{"formula": "C10H34N4Rb2O22P4", "sg": "P-1", "xc": "TASK", "calculated minimum direct band gap [eV]": 5.239}